Simulation summary

| Compound | Symmetry | Case | Theory | Remark | ¹¹B isotropic HFCC [MHz] | b(¹¹B) (A∥ = a + 2b) [MHz] | ¹¹B nuclear quadrupole coupling eQV_zz/h [MHz] | Voronoi spin population of the atom [electrons] |
|---|---|---|---|---|---|---|---|---|
| BN | F-43m | manganese substitutional on boron, charge +1, spin 1/2, about D2d symmetry, nucleus: B with 4 N at 1.56 to 1.57 Å, 3.62 Å from the atom with the most spin, mean of 2 alike | PBEsol on HSE06 geometries | not a gapped ground state in this method | 0.30 | 0.59 | -0.11 | 0.000 |